r2SCAN run on (0 0 1)-oriented Er3Ni4Ge4 surface (Immm, #71), no spin finished: surface energy σ = 1.44 J/m²
r2SCAN run on (1 1 2)-oriented LaTcO2N surface (Pnma, #62) finished: ionization potential = 3.99 eV
r2SCAN run on (21-32)-oriented Hf2VRu3 surface (P-3m1, #164) finished: surface energy σ = 2.55 J/m²
r2SCAN run on BaGeO2(SO4) (P2_1/c, #14) finished: E_f = -2.16 eV/atom
r2SCAN+U run on Fe3WO6 (Pa-3) finished: magnetization allowing for noncollinear spins = 0.00 T, energy gain of the most stable spin configuration, collinear or otherwise, over ferromagnetic alignment = 33 meV per magnetic atom
spin-polarised G0W0@HSE06 run on iron(II,III) oxide (Fe3O4) (Imma, #74), start: HSE06 finished: HSE06+G0W0 offset of the lowest empty d level above the conduction band minimum = 0.00 eV
SCAN run on MnCr2VTe6 (R-3, #148) finished: density = 6.33 g/cc, Fermi-level density of states = 0.34 per eV per atom
r2SCAN run on EuTiCr3As5 (Cm, #8) finished: calculated bandgap = 0.00 eV
r2SCAN run on CaMgO2 (Pmn21) finished: E_f = -3.03 eV/atom
PBEsol run on W2AlB2 (Cmmm, #65) finished: density = 12.56 g/cc, E_compound − E_competing phases = 52 meV per atom, Fermi-level density of states = 0.33 per eV per atom
PET-MAD, harmonic, on a structure that the potential relaxed and DFT didn't run on ZrNiAg2 (Cmcm, #63) finished: lowest Γ-point optical phonon frequency from a machine-learned potential (negative if imaginary) = 52 cm⁻¹, highest Γ-point phonon frequency without LO-TO splitting (machine-learning potential) = 255 cm⁻¹, lowest phonon frequency at cell-doubling wavevectors from a machine-learning potential (negative if imaginary) = 25 cm⁻¹, most negative phonon frequency (MLIP, 0 if no imaginary modes) = 0 cm⁻¹, highest phonon frequency from a machine-learned interatomic potential = 264 cm⁻¹, MLIP-predicted mean phonon wavenumber = 131 cm⁻¹
r2SCAN run on Sn3Ge5 (P-3, #147) finished: density = 5.47 g/cc, E_compound − E_competing phases = 61 meV per atom, cohesive energy (E_coh) = 3.59 eV/atom, Fermi-level density of states = 0.09 per eV per atom
r2SCAN+rVV10 run on Ag2Nb2S5 (P2_1/m, #11) finished: density = 5.53 g/cc, E_compound − E_competing phases = 11 meV per atom, cohesive energy (E_coh) = 4.78 eV/atom
r2SCAN+U run on Mo3O5 (Pmmm, #47) finished: calculated bandgap = 0.00 eV
r2SCAN+rVV10 run on Rb2CrSe2 (Immm) (remark: with a gain too small to trust) finished: turn angle per unit length of the magnetic spiral = 133 ° per nm, spin-spiral period length 2π/q = 27 Å, angle away from parallel or antiparallel alignment for the spiral's nearest rotating spins = 52 deg
r2SCAN run on Ta2PtSn3 (Cmcm) finished: density = 11.88 g/cc, E_compound − E_competing phases = 194 meV per atom, cohesive energy (E_coh) = 5.32 eV/atom, Fermi-level density of states = 0.37 per eV per atom